Within PBEsol, the band of the O-H stretch of weakly hydrogen-bonded OH bonded to Si (mixed with the O-H stretch of OH bonded to Si; the higher in wavenumber of 2 such; one mode per cell) at the reacting site after the step O-SiMe3* + AlMe3 → O-AlMe2* + SiMe4 (earlier: SiMe3(NMe2) binds at O-H and loses NMe2 as HNMe2) on α-cristobalite SiO2(101) with 4.9 single silanols per nm² (1.6 nm² cell) (remark: the product may have lower forms) is found to have a bond length averaged over the stretching bonds of 0.977 Å.